argutite (GeO$_2$), $\mathrm{Fe_{Ge}}$, charge 0, spin 1, about D2h symmetry, nucleus: O with 1 Fe at 1.87 Å and 2 Ge at 1.87 to 1.91 Å, 1.87 Å from the atom with the most spin, mean of 4 alike by PBEsol on HSE06 geometries => isotropic ¹⁷O hyperfine coupling a -1.61 MHz, axial ¹⁷O hyperfine coupling b (A∥ = a + 2b) -7.27 MHz, quadrupole coupling eQVzz/h of ¹⁷O 6.73 MHz, net spin on the atom (in its Voronoi cell) 0.060 electrons
monoclinic HfO$_2$ [P2$_1$/c], $\mathrm{S_{O}}$-$\mathrm{Mg_{Hf}}$, charge +1, spin 1/2, on the O site with 3 Hf at a mean 2.08 Å, about C1 symmetry, nucleus: O with 3 Hf at 2.10 to 2.18 Å and 1 Mg at 2.13 Å, 2.92 Å from the atom with the most spin by HSE06 (remark: this charge is never the stable one) => isotropic ¹⁷O hyperfine coupling a -7.67 MHz, axial ¹⁷O hyperfine coupling b (A∥ = a + 2b) -3.01 MHz, net spin on the atom (in its Voronoi cell) 0.018 electrons, net s spin on the atom (in its PAW sphere) 0.001 electrons, net p spin on the atom (in its PAW sphere) 0.014 electrons
HfSiO$_4$ [I4$_1$/amd], $\mathrm{Cu_{Hf}}$, charge 0, spin 3/2, about Cs symmetry, nucleus: O with 1 Si at 1.64 Å, 1 Cu at 2.02 Å and 1 Hf at 2.27 Å, 2.02 Å from the atom with the most spin by PBEsol on HSE06 geometries (remark: a lower, rearranged state exists; the ground state is unsure) => isotropic ¹⁷O hyperfine coupling a -21.8 MHz, axial ¹⁷O hyperfine coupling b (A∥ = a + 2b) -6.24 MHz, quadrupole coupling eQVzz/h of ¹⁷O 5.08 MHz, net spin on the atom (in its Voronoi cell) 0.145 electrons
HfZrO4 [Pc], W on Hf's site next to interstitial O, polar orthorhombic phase, Hf and Zr in alternate (001) planes, charge -2, spin 1, about C1 symmetry, nucleus: O with 3 Zr at 2.07 to 2.87 Å, 1 Hf at 2.08 Å and 2 O at 2.29 to 2.37 Å, part of the defect, 3.17 Å from the atom with the most spin by HSE06 => isotropic ¹⁷O hyperfine coupling a 0.19 MHz, axial ¹⁷O hyperfine coupling b (A∥ = a + 2b) -0.26 MHz, quadrupole coupling eQVzz/h of ¹⁷O 1.79 MHz, field-gradient asymmetry η 0.88, net spin on the atom (in its Voronoi cell) 0.005 electrons, net p spin on the atom (in its PAW sphere) 0.001 electrons
Si$_2$N$_2$O [Cmc2$_1$], $\mathrm{Ni_{Si}}$, charge -1, spin 3/2, about C1 symmetry, nucleus: O with 1 Si at 1.59 Å and 1 Ni at 1.78 Å, 1.78 Å from the atom with the most spin by r2SCAN on HSE06 geometries (remark: in a test radical the isotropic part was over 25% off the all-electron value) => isotropic ¹⁷O hyperfine coupling a -28.3 MHz, axial ¹⁷O hyperfine coupling b (A∥ = a + 2b) -5.55 MHz
m-ZrO$_2$, $\mathrm{Ni_{Zr}}$, charge +1, spin 1/2, about C1 symmetry, nucleus: O with 1 Ni at 1.93 Å and 2 Zr at 2.42 to 2.47 Å, with the most spin by DD-PBE0 on HSE06 geometries (remark: a lower, rearranged state exists) => isotropic ¹⁷O hyperfine coupling a -52.7 MHz, axial ¹⁷O hyperfine coupling b (A∥ = a + 2b) -130 MHz, quadrupole coupling eQVzz/h of ¹⁷O -13.0 MHz, net spin on the atom (in its Voronoi cell) 0.914 electrons
α-Al$_2$O$_3$ [R-3c], $\mathrm{Ga_{Al}}$-$\mathrm{C_{Al}}$, charge +3, spin 1, about C1 symmetry, nucleus: O with 4 Al at 1.89 to 2.05 Å, 4.49 Å from the atom with the most spin by PBEsol on HSE06 geometries => isotropic ¹⁷O hyperfine coupling a -11.1 MHz, axial ¹⁷O hyperfine coupling b (A∥ = a + 2b) -19.6 MHz, quadrupole coupling eQVzz/h of ¹⁷O -2.23 MHz, net spin on the atom (in its Voronoi cell) 0.243 electrons
periclase (MgO), $\mathrm{Sc_{Mg}}$-$\mathrm{F_{O}}$, charge +1, spin 1/2, about C2v symmetry, nucleus: O with 5 Mg at 2.10 to 2.17 Å and 1 Sc at 2.12 Å, 2.12 Å from the atom with the most spin, mean of 2 alike by DD-PBE0 on HSE06 geometries => isotropic ¹⁷O hyperfine coupling a 1.85 MHz, axial ¹⁷O hyperfine coupling b (A∥ = a + 2b) -0.54 MHz, quadrupole coupling eQVzz/h of ¹⁷O 0.88 MHz, net spin on the atom (in its Voronoi cell) 0.002 electrons